formula & case & theory & remark & result \\
\hline
α-cristobalite SiO$_2$(101) surface with 4.9 single silanol groups per nm² & surface O atom (bonded to H and Si, and to Nb of the adsorbate; donating an H bond to O; level with the adsorbate-free surface's top heavy atom) beside intact adsorbed Nb(OEt)5, at a coverage of 0.61/nm² & r2SCAN+rVV10 & - & d_O-H 0.97 Å; d_O-Si 1.65 Å; length of the O-Nb bond to the adsorbed species 2.38 Å; H···O distance of the donated hydrogen bond 2.25 Å \\
hydroxylated monoclinic HfO2(-111), with 2.3 terminal OH and 2.3 bridging OH per nm² & O atom (in C2H7HfNO; bonded to H and Hf) of the adsorbed product of the step (O)2Hf(NMe2)2* + H2O → (O)2Hf(NMe2)(OH)* + HNMe2 (earlier: Hf(NMe2)4 binds at O-H and loses NMe2 as HNMe2, then the grafted group loses NMe2 as HNMe2 to another O-H), coverage 0.76 per nm² & r2SCAN+rVV10 & the product may have lower forms & d_O-H 0.95 Å; d_O-Hf 1.94 Å; height above the topmost non-hydrogen atom of the adsorbate-free surface 2.4 Å \\
amorphous Al$_2$O$_3$ surface at a coverage of 7.2 OH per nm² & surface O atom (bonded to H and 2 Al; donating an H bond to O; 3.4 Å below the adsorbate-free surface's top heavy atom) beside reacted HF (split into F (on Al) and H (on O)), at a coverage of 0.90/nm² & r2SCAN+rVV10 & one small patch, and a learned potential made the glass; the surface is metastable, as it has a lower form; other products may be lower & d_O-H 1.00 Å; d_O-Al 1.78 Å; H···O distance of the donated hydrogen bond 1.57 Å \\
bare a-InGaZnO$_4$ & O atom (in OH; bonded to H, and to Ga and In of the surface) of reacted H2O (split into OH (on Ga and In) and H (on O)), at a coverage of 0.86/nm² & r2SCAN+rVV10 & one small patch, and a learned potential made the glass; other products may be lower & d_O-H 0.97 Å; O–Ga bond length to the surface 1.92 Å; O–In bond length to the surface 2.14 Å; height above the topmost non-hydrogen atom of the adsorbate-free surface -0.2 Å \\
Si(100)-(2×1), with one OH and one H on each dimer, and every OH on the same side of the row & O atom (in CH4O2S, which has no bond to the surface; bonded to H and S; donating an H bond to O) of reacted MeSO3H (split into CH4O2S (with no bond to the surface) and O (on Si)), coverage 0.85 per nm² & r2SCAN+rVV10 & other products may be lower & d_O-H 0.98 Å; d_O-S 1.64 Å; H···O distance of the donated hydrogen bond 1.87 Å; height above the topmost non-hydrogen atom of the adsorbate-free surface 2.3 Å \\